Computed values

Crystal	Space group	System	Functional	Volume [Å3/atom]
TaNbAsP	Imm2	uniaxial [010] strain of +1.6%	r2SCAN	16.7
Si4GeSn3	P2	+2% uniaxial strain along [010]	GFN1-xTB (tight binding)	24.9